BaIn2Sb4 (Pnma) | r²SCAN+rVV10 | K_0: 38 GPa
CaAg3Ge (P4/nmm) | r²SCAN+rVV10 | K_0: 74 GPa
LiMnO2 (Pmmn) | r²SCAN+U | K_0: 116 GPa
full-Heusler Sr2AuBi | r²SCAN+rVV10 | K_0: 41 GPa
CuTi2O5 (C2/c) | r²SCAN+U | K_0: 174 GPa
GdMo2SiC (Cmcm) | r2SCAN meta-GGA | K_0: 175 GPa
perovskite CaMoO3 | r²SCAN+U+rVV10 | K_0: 183 GPa
BaSrMgWO6 (F-43m) | r²SCAN+rVV10 | K_0: 145 GPa
RbNa2ScCl6 (C2) | r²SCAN+rVV10 | K_0: 15 GPa
Cu2ZnGeTe3S (Cm) | r2SCAN meta-GGA | K_0: 59 GPa
RhAs (Pnma) | r2SCAN meta-GGA | K_0: 172 GPa
Zr3Tc2In (P4/mmm) | r2SCAN meta-GGA | K_0: 140 GPa
KAgHfTe3 (P21/m) | r2SCAN meta-GGA | K_0: 26 GPa
NbCoAs (Pnma) | r2SCAN meta-GGA | K_0: 213 GPa
Ti6C4As (Cmcm) | r2SCAN meta-GGA | K_0: 204 GPa
ZnIn5S8 (F-43m) | r2SCAN meta-GGA | K_0: 69 GPa